Simulation summary

Calculations on ZrNCl/BiClTe bilayer with r2SCAN+rVV10 with HSE06 band edges yield a barrier height for electrons going from BiClTe to ZrNCl of -0.002 eV.
Calculations on OsRbOBr$_4$ (C2/m) with HSE yield a calculated electronic band gap of 0.5 eV.
Calculations on AuCuTeSe$_3$ (P2$_1$/m) with r²SCAN yield an Au quadrupolar coupling constant C$_Q$ (absolute value) of 302 MHz and a max. NQR freq. (Au) of 152 MHz.
With HSE06 + SOC, we obtain for electrons as charge carriers in Ba$_3$BO$_3$P (P6$_3$/mmc) a peak thermoelectric power factor per relaxation time at 900 K of 41 ×10¹⁰ W/(m K² s).
With r2SCAN+U+rVV10 shifted to the HSE06 gap, we obtain for FeCl6 (P-1) a calculated optical absorption onset relative to E$_g$ of 0.10 eV, a direct absorption onset at α = 10 μm⁻¹ of 1.47 eV and an α$_{dir}$(589 nm) of 16 per μm.
Calculations on HgPbO (P4/nmm) with r2SCAN+rVV10 yield an electric field gradient (EFG) V$_{zz}$ at mercury nuclei of 1.60 ×10²¹ V/m², a η of the EFG at Hg of 0.00, a Hg quadrupolar coupling constant C$_Q$ (absolute value) of 14.9 MHz and a max. NQR freq. (Hg) of 7.47 MHz.
Calculations on Pt$_3$IrSi$_4$ (Pm) with r²SCAN yield an electric field gradient (EFG) V$_{zz}$ at iridium nuclei of -7.47 ×10²¹ V/m², a η of the EFG at Ir of 0.24, an Ir quadrupolar coupling constant C$_Q$ (absolute value) of 147 MHz and a max. NQR freq. (Ir) of 74.4 MHz.
Calculations on free holes in Sn$_2$SiS$_4$ (P2$_1$/c) with r2SCAN + SOC yield a peak thermoelectric power factor per relaxation time at 600 K of 23 ×10¹⁰ W/(m K² s).